Calculated properties

According to r2SCAN, the (101̄0) Pb₂CdSe₃ surface in P3̄m1, trigonal (10.9 Å slab) has a surface energy per unit area of 0.4 J m-2.
At the r²SCAN+SOC level, the (110) surface of Sn4BiTe5 in I4/m (7.0 Å film) (remark: doubtful: it includes the strain energy of another functional's geometry) shows a surface energy per unit area of 0.2 J m-2.